- Y4Ni4In [C2/m]: r2SCAN nearest neighbours (Ni–Ni) 2.37 Å, nearest neighbours (Ni–In) 2.68 Å, nearest neighbours (Y–Ni) 2.88 Å